DFT results

## Hg4CdMg2Te7 in Cm, neutral tellurium vacancy (VTe) (site 7 of 7), supercell size: 42 atoms
HSE06 hybrid DFT results
computed largest spacing between adjacent energy levels near the Fermi level: 0.637 eV
computed E_gap (HOMO-LUMO): 0.637 eV

## WC-type NbN in P-6m2, arsenic dopant on a niobium site (AsNb), sublattice concentration 1/18
r2SCAN meta-GGA results
substitution energy: 5.40 eV

## AgIrSc2(110) in Fm-3m, 6.9-Å-thick slab
HSE06 hybrid DFT results
computed Eg: 0.00 eV

## Ga3Nb3Ti7Sb3 in P-62m
HSE12 results
DOS within ~0.4 eV of EF: 0.505 states/eV per atom